Calculated properties

Calculations on hafnium titanate (HfTiO4) (I-4m2, tetragonal) (at a pressure of 15 GPa) with HSE06 hybrid DFT yield a calculated smallest direct gap of 4.172 eV.
Experiment gives CuI (F-43m) an electron mass of 0.33 m_e (from emission band temperature shift, exciton-electron collision emission). Calculations on γ-copper(I) iodide with AM05 yield a mean electron effective mass of 0.15 m_e.